First-principles data

1. Al2GaIn2P5 (Cm, monoclinic): MACE-MPA-0+D3(BJ) (machine-learned potential) formation energy referenced to the Cm phases of Ga3Al2P5 and In3Al2P5 10.95 meV atom⁻¹